{"compound": "copper", "space_group": "Fm-3m", "system": "tantalum atoms randomly occupying copper lattice sites, 12.0 per 100 lattice sites", "method": "r²SCAN on PBEsol geometries", "approximate percentage of the projected density of states at EF on Cu atoms [%]": 62, "approximate percentage of the projected density of states at EF on Ta atoms [%]": 38}